Computed values

Crystal  Space group  Case  Theory  Remark  Result
hydroxylated m-HfO₂(1̄11) surface (OH coverage: 2.3 nm⁻² terminal, 2.3 nm⁻² bridging)  -  band of the O-H stretch of OH bonded to Hf (one mode per cell) at the reacting site before the step OH* + MeSO3H → O3SMe* + H2O, 1.3 nm² cell  rev-vdW-DF2  not checked against measurements  infrared intensity per cell for polarization perpendicular to the surface 12 km/mol
non-crystalline In–Ga–Zn oxide with [In]:[Ga]:[Zn] = 1:2:1  -  O atom (bonded to 2 Ga and 1 Zn; 2.95 Å from the defect) at interstitial H (charge +1; as a hydroxyl; nearest metals Ga at 2.5 Å, In at 2.7 Å, In at 3.0 Å, Zn at 3.0 Å and Ga at 3.1 Å)  r2SCAN  such values missed their lab check; a learned potential made the glass  ¹⁷O quadrupole coupling C_Q (eQV_zz/h) 4.89 MHz; asymmetry parameter η of the electric field gradient tensor 0.89
Al  Fm3̄m  vacancy-assisted Rh migration, on Al's site, paired with a vacancy of Al  RPBE on r²SCAN geometries  not checked against measurements  migration barrier in all three dimensions 1.29 eV; highest transition-state energy among the impurity hops, referenced to the ground-state impurity–vacancy complex 1.29 eV; vacancy–solute binding energy, positive for attraction -0.03 eV
the first transition state in the aqueous cleavage of the Zr-O bond of Zr(OH)3-OZr(OH)3 (a cluster model of ZrO2) by HO2⁻ (keeping its O-O bond)  -  3 further explicit waters, etchant at 1 mol/L, a path on which the metal first binds the new group; at this point: Zr-O forms  ωB97M-V/SMD//B3LYP-D4  -  Zr-O Wiberg bond order (bond to the leaving group) 0.51; central Zr atomic charge (IAO) 1.75 e; q_IAO(leaving O) -0.82 e; Wiberg index for the partially formed Zr-O bond 0.07
non-crystalline In–Ga–Zn oxide with [In]:[Ga]:[Zn] = 1:1:4  -  In atom (neighbours O at 2.13, 2.22, 2.22 and 2.25 Å; H at 1.95 Å; nearest metal Zn at 3.15 Å; 1.95 Å from the defect) at an O vacancy with one H 3.6 Å away (charge 0; as H on metal; the missing O was bonded to 2 In and 2 Zn; the metals nearest to the vacant site are In at 1.9 Å, In at 2.2 Å, Zn at 2.3 Å, Zn at 2.5 Å and In at 3.5 Å)  HSE06 on r²SCAN geometries  not checked against measurements; a learned potential made the glass; it may ionize in a larger cell; this method's Ga and In couplings were 30 to 70% too small in two measured radicals; the isotropic part lacks core polarization; this form is never the stable one in HSE06  ¹¹⁵In isotropic hyperfine coupling constant 1090 MHz; ¹¹⁵In HFCC (smallest-magnitude principal component) 1035 MHz; intermediate-magnitude principal value of the ¹¹⁵In hyperfine tensor 1037 MHz; ¹¹⁵In hyperfine coupling tensor principal component (largest in magnitude) 1198 MHz
ordered Hf₀.₅Zr₀.₅O₂  Pc  Si–Si complex (SiHf–SiHf), polar orthorhombic phase, Hf and Zr in alternate (001) planes, charge -1, spin 1/2, about C1 symmetry, nucleus: Hf with 7 O at 2.01 to 2.27 Å, 3.42 Å from the atom with the most spin  r²SCAN on HSE06 geometries  this charge is never the stable one  net unpaired spin inside the atomic Voronoi polyhedron 0.077 electrons
ZnO(0001) (wurtzite, hydroxylated, 5.6 bridging OH/nm²)  -  B atom (bonded to 3 Cl, and to O of the surface) of intact adsorbed BCl3, coverage 0.92 per nm²  r²SCAN ΔSCF on r²SCAN+rVV10 geometries  its lab check passed, but had no case like this; the slab has an unscreened polarization field; the slab's own field lowers the top's lines by roughly 0.2 eV against the substrate's; at best metastable, as a reacted form is lower; a bond of the surface opens  E_B(B 1s) (adsorbate-free surface E_vac = 0, calibrated to one experimental line) 195.39 eV
amorphous In₂O₃  -  In atom (bonded to 5 O at 2.00 to 2.25 Å), defect-free, quenched sample 7  r²SCAN with semicore states  such values missed their lab check, which had only other elements; a learned potential made the glass; the sign means little, as η is near 1  ¹¹⁵In nuclear quadrupole coupling constant (C_Q) 246 MHz
Mo((CH3)3CN)2(N(CH3)2)2 adsorbed on Si-terminated tetragonal MoSi2(112) precovered with 2.4 N(CH3)2 per nm²  -  1.65 nm² cell  optB88-vdW//rev-vdW-DF2  the same calculation in rev-vdW-DF2 missed its lab check on clean surfaces; it binds differently on the clean surface  coverage-induced change in adsorption energy from the clean surface (positive if weaker) 0.78 eV
bare Pt(111) substrate  -  ordered monolayer of the amine C10H6F17N (R-NH2 → RNH2*, R = 1H,1H,2H,2H-perfluorodecyl), 3.75 molecules per nm², 1 per cell  rev-vdW-DF2  this kind of calculation missed its lab check; such changes were mostly too negative  work function shift relative to the uncoated surface -2.08 eV
the aqueous cleavage of the Si-N bond of SiF3-NHSiH3 (a cluster model of silicon nitride) by acid hydrolysis with H3O⁺  -  no further explicit waters, etchant at 1 mol/L, associative path  ωB97M-V/SMD//B3LYP-D4  this method missed its lab check; with so few waters the separated reactants lie too high, so the etchant seems too reactive  free energy of the pre-reaction complex with respect to the isolated reactants at 25 °C 20.8 kJ mol⁻¹; free energy of the Si–O bond-forming transition state TS1 relative to the isolated reactants at 25 °C 25.2 kJ mol⁻¹; G_rel of the intermediate (adduct, 25 °C, separated reactants as reference) -14.0 kJ mol⁻¹; relative Gibbs energy of TS2 (Si-N cleavage and H transfer, 25 °C, separated reactants = 0) 76.7 kJ mol⁻¹; G_rel of the product complex (25 °C, reference: infinitely separated reactants) -76.7 kJ mol⁻¹
zincblende Si₀.₅Ge₀.₅  -  interstitial Co atom (Coᵢ), an ordered alloy, charge 0, spin 3/2, about Td symmetry, nucleus: Si with 4 Ge at 2.41 to 2.44 Å and 1 Co at 2.44 Å, 2.44 Å from the atom with the most spin, mean of 4 alike  r²SCAN on HSE06 geometries  -  net unpaired spin inside the atomic Voronoi polyhedron 0.051 electrons
Cl_1 on Rh(111)  -  -  transition-state theory on PBEsol  the same calculation in r2SCAN+rVV10 missed its lab check on barriers  hopping rate per path in the easiest direction at 25 °C 1.5e+09 s⁻¹; hopping rate per path in the easiest direction at 100 °C 7.1e+09 s⁻¹; hopping rate per path in the easiest direction at 250 °C 4.3e+10 s⁻¹; hopping rate per path in the easiest direction at 400 °C 1.2e+11 s⁻¹
gas-phase formation of In(CH₃O)₂F and HF from In(CH₃O)F₂ and CH₃OH by protonolysis  -  -  ωB97M-V//ωB97X-D3(BJ)  -  molar reaction enthalpy Δ_rH at T = 298 K 28.1 kJ mol⁻¹; Gibbs free energy change for the reaction at 100 °C and 1 bar 37.7 kJ mol⁻¹; Gibbs free energy change for the reaction at 200 °C and 1 bar 40.9 kJ mol⁻¹; Gibbs free energy change for the reaction at 300 °C and 1 bar 44.0 kJ mol⁻¹; Gibbs free energy change for the reaction at 400 °C and 1 bar 47.1 kJ mol⁻¹
adsorbate-free Ru(0001)  -  surface Ru atom (bonded to 9 Ru, and to O of the adsorbate; level with the adsorbate-free surface's top heavy atom) beside intact adsorbed BuPO3H2, coverage 0.63 per nm²  r²SCAN+rVV10  -  d_min(Ru–Ru) 2.60 Å; largest bonded Ru–Ru distance 2.73 Å; Ru–O bond length to the adsorbate 2.14 Å
reaction of the F⁻ anion with the silicon nitride model compound SiF₃-N(SiH₃)₂ to break the Si–N bond under aqueous conditions  -  6 further explicit waters, etchant at 1 mol/L, associative path  LC-ωPBE-D3(BJ)/SMD//B3LYP-D4  this method missed its lab check; the change with temperature is unreliable; ωB97M-V's Si-N barriers are far below those from measured etch rates  log10(k_Eyring/s⁻¹) per bond at 80 °C with 1 mol/L etchant 7.0
RuAl  Pm3̄m  vacancy-assisted Ca migration, on Ru's site, paired with a vacancy of Ru  PBEsol on r²SCAN geometries  the same calculation in r2SCAN missed its lab check; an upper bound  Q at fixed vacancy concentration 1.97 eV
4H-SiC  -  O–Si complex (Oᵢ–Si_C), 4H polytype, charge -1, spin 1/2, on the hexagonal site of C, about Cs symmetry, nucleus: C with 4 Si at 1.86 to 1.89 Å, 3.28 Å from the atom with the most spin  r²SCAN on HSE06 geometries  this charge is never the stable one  net unpaired spin inside the atomic Voronoi polyhedron 0.048 electrons
thermal ALD of TaSi2 on Si-terminated TaSi2(10-12) from Ta((CH3)3CN)(N(CH3)2)3, then Si2Cl6, then H2  -  doses: 10 Pa for 2 s then 100 Pa for 10 s then 100 Pa for 10 s, with 5 s purges  a mean-field microkinetic model on r²SCAN+rVV10//rev-vdW-DF2 (worse than guessing on published processes)  this model missed its lab check; growth from the precursor alone may be false; the model has no sink for the precursor's carbon, so any that stays limits growth; some by-products' volatility is assumed; saturation is unsure, as dense layers rebuild the surface; no growth of TaSi2, with solid Si3N4 favoured; that may be false, as this functional puts deposition too far uphill  net Si deposition per ALD cycle at 400 °C 0.0060 atoms/nm²
amorphous InGaZnO₄ loaded with 7.7 nm⁻² HCl, starting from the bare surface  -  recoil ejection of GaCl from the surface, kick along the outward normal to the group GaCl as a whole with ligands that it shared with its neighbours, which has 3 Ga-O, 1 Ga-Cl and 1 Cl-Zn bonds to the surface and whose Ga lies 4.11 Å below the highest atom, 1.16 nm² cell at 0 K, one trajectory after a recoil of 12.54 eV  r²SCAN molecular dynamics  may be off, as the trajectory didn't conserve energy well; a learned potential made the glass  change in potential energy ΔU at t = 11.8 fs 1.65 eV; change in potential energy ΔU at t = 23.8 fs 2.97 eV; change in potential energy ΔU at t = 37.3 fs 4.25 eV; change in potential energy ΔU at t = 50.8 fs 4.28 eV; change in potential energy ΔU at t = 68.8 fs 4.99 eV; change in potential energy ΔU at t = 87.68 fs 4.94 eV
amorphous Ga-Zn oxide (Ga:Zn = 2:1)  -  Zn atom (bonded to 4 O; 3.31 Å from the defect) at interstitial H (charge -1; as a hydroxyl; nearest metals Ga at 2.4 Å, Zn at 2.6 Å, Zn at 2.7 Å, Zn at 3.1 Å and Ga at 3.2 Å)  HSE06 on r²SCAN geometries  such values missed their lab check; a learned potential made the glass; metals trap two of the electrons  electric quadrupole interaction constant C_Q(⁶⁷Zn) -31.1 MHz
non-crystalline In–Ga–Zn oxide with [In]:[Ga]:[Zn] = 1:3:6  -  O atom (bonded to 2 Ga; to 2 Ga and 1 Zn without the defect; 1.68 Å from the defect) at interstitial H (charge -1; as a hydroxyl; nearest metals Zn at 2.4 Å, Zn at 2.4 Å, Ga at 2.6 Å, In at 2.7 Å and Ga at 3.0 Å)  r2SCAN  not checked against measurements; a learned potential made the glass; metals trap two of the electrons, and in HSE06 such forms are almost never as stable as charge +1; includes a lasting rearrangement of the glass; without the cell's charged background, about 0.2 eV higher per unit of positive charge; with the core hole its sign may differ  initial-state O 1s core-level binding energy shift relative to the O average in the defect-free film -0.02 eV; initial-state O 1s core-level shift (CLS) from the same atom's binding energy in the pristine structure -0.47 eV
amorphous HfSiO4  -  reaction Hf-O + CH3OH → Hf-OCH3 + H-O of one molecule with one Hf-O bond, at one 1.98 Å bond picked for a low transition state, with the attacked Hf bonded to 6 O, and the leaving O to 1 Si and 1 Hf at an angle of 142° to the bond  rev-vdW-DF2 on r²SCAN+rVV10 geometries  barely checked against measurements; a learned potential made the glass; other bonds change too; probably about 0.2 eV too low, to judge by coupled cluster on molecules; the search is unsure in glasses with a metal; the attacked bond doesn't fully break; a higher saddle may lie on the way  energy of the activated complex relative to the free gas and the bare glass -0.32 eV; activation barrier ΔE‡ referenced to the molecule's most stable precursor state at the bond 0.37 eV
cubic BN (F-43m) with Si on 3.12% of the B sites (2.7×10²¹ cm⁻³)  -  periodic array of neutral dopants, at the undoped r2SCAN lattice, no spin-orbit coupling  TASK on r²SCAN geometries  not checked against measurements  E_F − E_C (undoped host with the same number of electrons in jellium) 0.790 eV
(001)-oriented anatase TiO₂ after surface hydroxylation (4.7 × 10¹⁴ terminal OH groups/cm²)  -  Ti atom (bonded to 4 Cl, and to O of the surface) of intact adsorbed TiCl4, coverage 0.78 per nm²  r²SCAN ΔSCF on r²SCAN+rVV10 geometries  not checked against measurements; the real surface's full reconstruction is left out; a bond of the surface opens; less sure for a transition metal in a compound  initial-state component of the Ti 2p3/2 binding energy shift with respect to Ti coordinated by 4 Cl atoms in gaseous TiCl₄ -0.04 eV
Ni(CH2CHCH2)2 adsorbed on Al/Ni-terminated NiAl(110) precovered with 5.3 C2H5 per nm²  -  0.94 nm² cell  rev-vdW-DF2  the layer has a lower arrangement that the search missed  net QTAIM charge on the adsorbate 0.01 e; adsorption-induced work function change -0.17 eV; upper end of the adsorbate's harmonic vibrational spectrum 3111 1/cm
baddeleyite (ZrO₂)  -  vacancy–Al complex (VO–AlZr), charge +2, spin 1/2, on the O site with 3 Zr at a mean 2.09 Å, about C1 symmetry, nucleus: Zr with 6 O at 2.02 to 2.22 Å, 2.15 Å from the atom with the most spin  r²SCAN on HSE06 geometries  the isotropic part lacks core polarization; in a test radical the isotropic part was over 25% off the all-electron value  b(⁹¹Zr) (axial hf coupling, A∥ = a + 2b) 0.52 MHz
gas-phase metathesis SiH(CH₃)₂(N(CH₃)₂) + AlH₃ → SiH₂(CH₃)(N(CH₃)₂) + AlH₂(CH₃)  -  -  CCSD(T)//ωB97X-D3(BJ)  not checked against measurements  enthalpy of activation at 298 K (singlet pathway, from separated reactants) 55.5 kJ mol⁻¹
C vacancy (V_C) near the Al₂O₃/4H-SiC(0001) interface  -  1.4 Å into the 4H-SiC from interface 1, the Si face, (0001), of 4H-SiC against Al2O3, at a site bonded to 4 Si  HISS  one site in one model; shallow levels aren't counted; the defect moves or rebonds away from this site  favoured charge state with the Fermi energy at the 4H-SiC VBM 4 e; stable charge state for E_F at the 4H-SiC conduction band minimum -2 e
rhombohedral LaAlO3  R-3c  Sc on Al's site, in its lowest form at each charge  HSE06  rough, as the host's stress is far from linear; the supercell may bias an open shell's anisotropy; not checked against measurements  dΔE_f/dε for (001) in-plane biaxial strain (positive in tension), q = +1, ε_F = 0 at the VBM -312 meV/%; minimum ∂E_form/∂ε over orientations, uniaxial tension along [100] with lateral relaxation, charge state +1, Fermi level at E_v -75 meV/%; strain coefficient of the formation energy (tension positive) for uniaxial loading along [100] with free lateral relaxation, most positive over orientations, charge +1, Fermi level at E_V -65 meV/%
alpha-quartz GeO₂  -  Si–F complex (SiGe–FO), charge +1, C1 symmetry, local vibrational mode: the 4th highest of 9, in a phonon gap  r2SCAN  its lab check passed, but had no case like this  ω_harm 668 1/cm; harmonic frequency with the defect's ²⁸Si replaced by ³⁰Si 661 1/cm; ¹⁸O-labelled mode wavenumber in the harmonic approximation (label replacing one ¹⁶O at 1.62 Å from the Si of the defect) 656 1/cm
adsorbate-free Pd(111)  -  W atom (in Cl4W; bonded to 4 Cl, and to 4 Pd of the surface) of the adsorbed product of the step WCl5 → WCl4* + Cl*, coverage 0.95 per nm²  RPBE ΔSCF on r²SCAN+rVV10 geometries  not checked against measurements; the product may have lower forms; less sure for a transition metal in a compound  shift in W 4f7/2 core ionisation energy (binding energy plus adsorbate-free surface work function) relative to tungsten attached to 6 F in WF₆ gas -7.48 eV